Relaxed structures from a DFT study of Bi on Al's site in InAl3P4 (P-43m)

They can include metastable forms and reference structures, such as a clean host or a free molecule. Learned potentials proposed many of the starting structures, and made any amorphous part.

A periodic cell (Al17BiIn6P24, charge +1, net moment 1 μB), relaxed in HSE06 with forces of up to 0.11 eV/Å left:
48
Lattice="-5.5794 -5.5794 5.5794 -5.5794 5.5794 5.5794 -5.5794 0 -11.1589" pbc="T T T"
P -7.035 -1.456 -9.7
P -7.185 1.294 -6.881
Al -8.312 -2.767 -5.615
In -5.538 -0.055 -5.525
Al -8.42 2.813 -5.539
P -9.548 -4.283 -4.273
P -7.033 -1.472 -4.092
P -9.719 1.454 -4.103
Bi -11.157 -2.788 -2.791
Al -5.567 -2.786 -2.759
Al -2.786 -0.009 -2.79
Al -8.303 0.062 -2.8
Al -11.157 2.801 -2.789
P -12.593 1.454 -1.474
P -9.696 4.12 -1.459
P -7.028 -4.125 -1.448
P -4.119 -1.445 -1.447
P -7 1.489 -1.449
P -9.538 -1.303 -1.302
In -5.577 -0.001 -0.005
Al -8.359 2.798 0.001
Al -8.301 -2.806 0.058
In -11.172 0.058 0.053
P -12.587 -1.479 1.443
P -7.032 4.136 1.446
P -9.688 -4.128 1.456
P -7.014 -1.43 1.485
P -9.694 1.489 1.474
P -4.125 1.454 1.45
Al -11.133 -2.788 2.778
Al -5.599 -2.789 2.802
Al -13.885 -0.049 2.816
Al -8.364 0.023 2.79
Al -2.847 -0.049 2.765
Al -5.586 2.794 2.759
P -7.044 -4.128 4.124
P -4.143 -1.482 4.137
P -9.714 -1.432 4.094
P -7.037 1.49 4.108
P -4.117 4.105 4.094
Al -8.428 -2.807 5.524
In -5.556 0.056 5.525
In -5.612 5.526 5.524
In -11.152 -0.002 5.58
Al -8.372 2.798 5.58
P -7.192 -1.302 6.883
P -9.732 1.488 7.029
Al -8.428 0.061 8.381

A periodic cell (Al17BiIn6P24), relaxed in HSE06:
48
Lattice="-5.5794 -5.5794 5.5794 -5.5794 5.5794 5.5794 -5.5794 0 -11.1589" pbc="T T T"
P -9.729 -1.519 -6.992
P -7.234 1.238 -6.847
Al -8.303 -2.807 -5.59
In -5.553 -0.065 -5.527
Al -8.426 2.77 -5.537
P -9.515 -4.321 -4.273
P -7.02 -1.489 -4.074
P -9.723 1.439 -4.08
P -12.616 4.113 -4.105
Bi -11.156 -2.796 -2.768
Al -2.78 -0.022 -2.782
Al -8.289 0.053 -2.774
Al -11.156 2.785 -2.776
P -12.585 1.438 -1.47
P -6.973 1.495 -1.451
P -9.687 4.11 -1.453
P -7.021 -4.146 -1.436
P -4.115 -1.457 -1.434
P -9.469 -1.28 -1.261
In -11.144 0.036 0.05
In -5.58 -0.011 0.007
Al -8.351 2.787 0.001
Al -8.287 -2.797 0.065
P -12.577 -1.505 1.43
P -9.674 -4.146 1.453
P -7.001 -1.44 1.514
P -4.122 1.436 1.458
P -9.689 1.49 1.485
P -7.023 4.125 1.45
Al -11.118 -2.794 2.759
Al -5.606 -2.802 2.835
Al -13.872 -0.068 2.8
Al -2.86 -0.075 2.8
Al -8.357 0.023 2.799
Al -11.145 2.778 2.837
Al -5.576 2.783 2.766
P -7.051 -4.147 4.146
P -9.715 -1.442 4.079
P -7.028 1.488 4.115
P -4.115 4.092 4.098
Al -8.433 -2.799 5.535
In -5.567 0.033 5.549
In -5.59 5.518 5.547
In -11.135 -0.014 5.585
Al -8.366 2.786 5.597
P -7.239 -1.288 6.861
P -9.744 1.491 7.048
Al -8.427 0.049 8.371

A periodic cell (Al17BiIn6P24, charge -1, net moment 1 μB), relaxed in HSE06 with forces of up to 0.16 eV/Å left:
48
Lattice="-5.5794 -5.5794 5.5794 -5.5794 5.5794 5.5794 -5.5794 0 -11.1589" pbc="T T T"
P -7.041 -1.464 -9.67
P -9.748 -1.533 -6.974
P -7.286 1.205 -6.85
Al -8.297 -2.813 -5.583
In -5.543 -0.035 -5.551
Al -8.428 2.765 -5.55
P -9.457 -4.369 -4.289
P -7.007 -1.473 -4.087
P -9.718 1.447 -4.083
Bi -11.128 -2.944 -2.755
Al -5.568 -2.794 -2.755
Al -2.781 -0.023 -2.78
Al -8.273 0.076 -2.78
Al -11.151 2.774 -2.779
P -12.587 1.449 -1.474
P -6.955 1.516 -1.455
P -9.683 4.114 -1.467
P -7.008 -4.142 -1.437
P -4.116 -1.459 -1.433
P -9.482 -1.26 -1.322
Al -8.309 -2.77 0.019
In -11.141 0.037 0.025
In -5.591 -0.019 0.005
Al -8.358 2.79 -0.007
P -9.652 -4.136 1.439
P -12.554 -1.526 1.415
P -7.023 -1.445 1.509
P -4.139 1.439 1.458
P -9.69 1.49 1.48
P -7.026 4.122 1.452
Al -11.095 -2.792 2.751
Al -5.627 -2.793 2.846
Al -13.837 -0.079 2.797
Al -2.898 -0.084 2.8
Al -8.36 0.023 2.801
Al -5.577 2.788 2.778
P -9.698 -1.447 4.091
P -7.031 1.489 4.122
P -4.13 4.104 4.106
P -7.071 -4.133 4.159
Al -8.414 -2.769 5.583
In -11.127 -0.018 5.591
In -5.58 0.028 5.575
Al -8.364 2.791 5.607
In -5.604 5.536 5.56
P -7.225 -1.28 6.933
P -9.761 1.514 7.056
Al -8.443 0.068 8.375

A periodic cell (Al17BiIn6P24, charge -2), relaxed in HSE06:
48
Lattice="-5.5794 -5.5794 5.5794 -5.5794 5.5794 5.5794 -5.5794 0 -11.1589" pbc="T T T"
P -7.059 -1.451 -9.677
P -7.36 1.221 -6.861
Al -8.29 -2.77 -5.633
In -5.556 0.023 -5.617
Al -8.448 2.79 -5.571
P -9.409 -4.383 -4.407
P -7 -1.459 -4.11
P -9.746 1.466 -4.124
Al -5.578 -2.788 -2.763
Al -2.791 -0.014 -2.765
Al -8.271 0.125 -2.836
Al -11.152 2.778 -2.788
Bi -10.678 -3.191 -2.377
P -7.009 -4.141 -1.451
P -12.607 1.456 -1.516
P -6.949 1.529 -1.474
P -9.69 4.1 -1.466
P -4.134 -1.452 -1.427
P -9.381 -1.106 -1.235
Al -8.365 -2.806 -0.02
In -5.625 -0.017 0.009
In -11.19 0.063 0.016
Al -8.368 2.772 -0.017
P -12.565 -1.522 1.421
P -4.159 1.442 1.434
P -9.67 -4.152 1.456
P -7.041 -1.468 1.501
P -9.705 1.488 1.48
P -7.039 4.124 1.451
Al -11.087 -2.784 2.748
Al -5.637 -2.794 2.841
Al -2.931 -0.073 2.794
Al -13.887 -0.043 2.786
Al -8.357 0.024 2.798
Al -5.587 2.78 2.775
P -9.695 -1.434 4.099
P -7.032 1.476 4.138
P -4.155 4.125 4.083
P -7.092 -4.117 4.163
P -4.205 -1.511 4.171
In -5.629 5.544 5.541
Al -8.398 -2.713 5.618
In -11.136 -0.007 5.585
In -5.655 -0.041 5.635
Al -8.381 2.793 5.599
P -7.13 -1.431 7.055
P -9.762 1.506 7.05
Al -8.414 0.01 8.301

A periodic cell (Al17BiIn6P24, charge +2), relaxed in DD-RSH-CAM with forces of up to 0.13 eV/Å left:
48
Lattice="-5.5794 -5.5794 5.5794 -5.5794 5.5794 5.5794 -5.5794 0 -11.1589" pbc="T T T"
P -7.138 1.336 -6.912
Al -8.323 -2.742 -5.623
In -5.517 -0.062 -5.518
Al -8.419 2.837 -5.534
P -9.602 -4.246 -4.245
P -7.042 -1.471 -4.098
P -9.714 1.454 -4.113
Bi -11.16 -2.791 -2.792
Al -2.791 -0.014 -2.79
Al -8.316 0.054 -2.818
Al -11.161 2.797 -2.789
Al -5.57 2.786 -2.778
P -4.119 -1.455 -1.454
P -12.609 1.453 -1.464
P -9.698 4.106 -1.46
P -7.035 -4.122 -1.45
P -7.025 1.469 -1.445
P -9.602 -1.346 -1.338
In -5.576 -0.011 -0.009
Al -8.362 2.789 0.009
Al -8.316 -2.834 0.059
In -11.197 0.062 0.069
P -9.701 -4.124 1.473
P -12.607 -1.468 1.463
P -7.03 -1.441 1.466
P -9.691 1.475 1.474
P -4.128 1.457 1.452
P -7.041 4.128 1.453
Al -2.84 -0.042 2.737
Al -5.593 -2.793 2.778
Al -13.9 -0.043 2.843
Al -8.371 0.002 2.79
Al -11.147 2.787 2.814
Al -5.597 2.787 2.764
P -7.042 -4.123 4.108
P -4.133 -1.47 4.117
P -9.708 -1.444 4.113
P -7.051 1.475 4.107
P -4.12 4.104 4.097
Al -8.424 -2.834 5.523
In -5.543 0.062 5.508
In -5.642 5.517 5.514
In -11.163 -0.011 5.584
Al -8.38 2.789 5.573
P -7.139 -1.342 6.917
P -9.719 1.468 7.025
P -7.042 4.109 7.039
Al -8.428 0.054 8.399

A periodic cell (Al17BiIn6P24, charge +1, net moment 1 μB), relaxed in DD-RSH-CAM:
48
Lattice="-5.5794 -5.5794 5.5794 -5.5794 5.5794 5.5794 -5.5794 0 -11.1589" pbc="T T T"
P -7.038 -1.458 -9.697
P -7.191 1.293 -6.88
Al -8.311 -2.767 -5.616
In -5.536 -0.055 -5.525
Al -8.421 2.813 -5.539
P -9.543 -4.285 -4.274
P -7.035 -1.473 -4.09
P -9.717 1.456 -4.1
Bi -11.156 -2.787 -2.791
Al -5.567 -2.787 -2.759
Al -2.786 -0.01 -2.79
Al -8.302 0.063 -2.8
Al -11.157 2.801 -2.789
P -12.595 1.456 -1.477
P -7.002 1.492 -1.45
P -9.693 4.118 -1.462
P -7.029 -4.123 -1.449
P -4.117 -1.448 -1.449
P -9.532 -1.301 -1.3
In -5.577 -0.002 -0.006
Al -8.36 2.799 0.001
Al -8.3 -2.806 0.059
In -11.174 0.058 0.054
P -12.589 -1.482 1.445
P -7.034 4.135 1.448
P -9.685 -4.126 1.459
P -7.016 -1.431 1.488
P -9.692 1.491 1.475
P -4.123 1.456 1.452
Al -11.132 -2.789 2.778
Al -5.599 -2.789 2.802
Al -13.883 -0.049 2.817
Al -8.365 0.023 2.79
Al -2.849 -0.049 2.764
Al -5.586 2.794 2.759
P -7.047 -4.126 4.122
P -4.14 -1.486 4.135
P -9.712 -1.434 4.09
P -7.039 1.491 4.107
P -4.115 4.102 4.091
Al -8.43 -2.807 5.524
In -5.555 0.056 5.524
In -5.613 5.525 5.523
In -11.151 -0.002 5.58
Al -8.372 2.798 5.58
P -7.198 -1.3 6.882
P -9.73 1.491 7.031
Al -8.43 0.062 8.382

A periodic cell (Al17BiIn6P24), relaxed in DD-RSH-CAM:
48
Lattice="-5.5794 -5.5794 5.5794 -5.5794 5.5794 5.5794 -5.5794 0 -11.1589" pbc="T T T"
P -9.73 -1.528 -6.995
P -7.248 1.225 -6.844
Al -8.302 -2.806 -5.591
In -5.549 -0.063 -5.523
Al -8.43 2.769 -5.539
P -9.511 -4.32 -4.269
P -7.023 -1.489 -4.073
P -9.72 1.443 -4.072
P -12.615 4.114 -4.106
Bi -11.171 -2.788 -2.758
Al -2.787 -0.029 -2.785
Al -8.28 0.058 -2.774
Al -11.159 2.789 -2.774
P -12.587 1.439 -1.472
P -9.688 4.113 -1.456
P -7.018 -4.148 -1.437
P -4.118 -1.462 -1.433
P -6.972 1.505 -1.448
P -9.462 -1.275 -1.262
In -5.583 -0.013 0.005
Al -8.354 2.792 0
Al -8.279 -2.797 0.063
In -11.147 0.038 0.051
P -12.577 -1.513 1.429
P -9.668 -4.14 1.451
P -7.002 -1.441 1.518
P -4.123 1.436 1.458
P -9.687 1.493 1.484
P -7.024 4.122 1.451
Al -11.111 -2.794 2.759
Al -5.608 -2.81 2.836
Al -13.864 -0.073 2.802
Al -2.868 -0.082 2.795
Al -8.353 0.028 2.799
Al -11.146 2.777 2.836
Al -5.575 2.782 2.765
P -7.058 -4.152 4.138
P -9.707 -1.439 4.075
P -7.023 1.488 4.119
P -4.117 4.09 4.098
Al -8.435 -2.807 5.531
In -5.59 5.522 5.545
In -11.13 -0.016 5.59
In -5.556 0.035 5.551
Al -8.363 2.787 5.596
P -7.252 -1.28 6.853
P -9.739 1.494 7.046
Al -8.433 0.049 8.378

A periodic cell (Al17BiIn6P24, charge -1, net moment 1 μB), relaxed in DD-RSH-CAM with forces of up to 0.13 eV/Å left:
48
Lattice="-5.5794 -5.5794 5.5794 -5.5794 5.5794 5.5794 -5.5794 0 -11.1589" pbc="T T T"
P -7.044 -1.465 -9.667
P -9.745 -1.537 -6.975
P -7.29 1.205 -6.849
Al -8.293 -2.814 -5.584
In -5.54 -0.035 -5.551
Al -8.431 2.765 -5.549
P -9.452 -4.37 -4.29
P -7.008 -1.473 -4.086
P -9.716 1.448 -4.079
Bi -11.129 -2.936 -2.756
Al -5.568 -2.793 -2.756
Al -2.781 -0.024 -2.779
Al -8.271 0.076 -2.779
Al -11.152 2.774 -2.779
P -12.589 1.45 -1.478
P -6.957 1.519 -1.456
P -9.68 4.112 -1.47
P -7.009 -4.141 -1.438
P -4.113 -1.462 -1.436
P -9.477 -1.261 -1.32
Al -8.305 -2.771 0.022
In -11.144 0.038 0.026
In -5.592 -0.02 0.004
Al -8.358 2.791 -0.007
P -9.649 -4.133 1.442
P -12.557 -1.529 1.416
P -7.025 -1.446 1.513
P -4.139 1.441 1.459
P -9.688 1.492 1.481
P -7.029 4.12 1.454
Al -11.095 -2.792 2.751
Al -5.627 -2.793 2.846
Al -13.834 -0.08 2.797
Al -2.901 -0.085 2.8
Al -8.36 0.024 2.801
Al -5.578 2.788 2.778
P -9.696 -1.449 4.087
P -7.033 1.49 4.122
P -4.128 4.103 4.104
P -7.075 -4.13 4.157
Al -8.418 -2.77 5.581
In -11.126 -0.019 5.592
In -5.578 0.029 5.573
Al -8.364 2.792 5.607
In -5.606 5.536 5.559
P -7.23 -1.281 6.932
P -9.759 1.517 7.057
Al -8.446 0.068 8.375

A periodic cell (Al17BiIn6P24, charge -2), relaxed in DD-RSH-CAM:
48
Lattice="-5.5794 -5.5794 5.5794 -5.5794 5.5794 5.5794 -5.5794 0 -11.1589" pbc="T T T"
P -7.062 -1.453 -9.673
P -7.366 1.223 -6.866
Al -8.287 -2.769 -5.633
In -5.555 0.026 -5.619
Al -8.45 2.791 -5.571
P -9.404 -4.382 -4.406
P -6.999 -1.458 -4.11
P -9.745 1.468 -4.122
Al -5.577 -2.788 -2.764
Al -2.79 -0.014 -2.764
Al -8.268 0.127 -2.839
Al -11.152 2.778 -2.788
Bi -10.685 -3.185 -2.384
P -7.012 -4.139 -1.454
P -12.61 1.458 -1.52
P -6.951 1.532 -1.477
P -9.688 4.098 -1.469
P -4.132 -1.454 -1.429
P -9.376 -1.108 -1.238
Al -8.363 -2.805 -0.018
In -5.627 -0.018 0.008
In -11.191 0.063 0.016
Al -8.369 2.771 -0.017
P -12.567 -1.526 1.422
P -4.158 1.445 1.435
P -9.667 -4.15 1.458
P -7.044 -1.469 1.504
P -9.703 1.489 1.481
P -7.043 4.122 1.453
Al -11.086 -2.784 2.748
Al -5.638 -2.794 2.842
Al -2.935 -0.075 2.793
Al -13.884 -0.046 2.785
Al -8.356 0.025 2.799
Al -5.587 2.781 2.776
P -9.691 -1.437 4.098
P -7.032 1.478 4.138
P -4.153 4.124 4.082
P -7.096 -4.113 4.162
P -4.203 -1.516 4.17
In -5.632 5.544 5.542
Al -8.398 -2.712 5.62
In -11.136 -0.008 5.585
In -5.655 -0.043 5.637
Al -8.381 2.794 5.6
P -7.126 -1.439 7.066
P -9.761 1.508 7.052
Al -8.415 0.009 8.301
